Simulation summary

At the r²SCAN level, BeZn₂CdSeTe₃ [Pm] (at a pressure of 8 GPa) shows a lattice constant a of 7.095 Å, a lattice constant b of 4.043 Å, a lattice constant c of 7.128 Å, a density of 6.167 g/cm³, a mean distance to the nearest neighbour of 2.397 Å and a shortest distance from Be to its first shell of neighbours of 2.335 Å.
According to MACE-MPA-0 (machine-learned potential), Ti₃TaO [Pm3̄m] has a lowest optical phonon at the zone centre (negative if imaginary) of -35.22 cm⁻¹.
At the SG4 level, NiLa₃O [Pm3̄m] shows a bulk modulus of 74 GPa.
According to GGA-PBEsol, Zr₂TaMo₃ [P2/m] (remark: without LO-TO splitting) has a highest zone-center phonon of 210 cm⁻¹.